First-principles data

r²SCAN gives CoPt₄Rh (Cmme, no. 67) (2 + 2 superlattice) a magnetic moment per atom of 0.68 μB/atom.

r²SCAN predicts that CuLa₂LiS₂Sr₂Te₄ (C2/m, no. 12) (2 + 2 superlattice) has an average electron effective mass of 0.51 m₀.

r²SCAN gives Pd3Ag2Sb (Cmmm) a volume per atom of 16.8 A^3/atom.

r²SCAN+D3(BJ) predicts that NbMoSe4 (P3m1) (3 + 3 superlattice) has a density of states N(E) averaged over approximately E_F ± 0.4 eV of 0.373 states/eV per atom.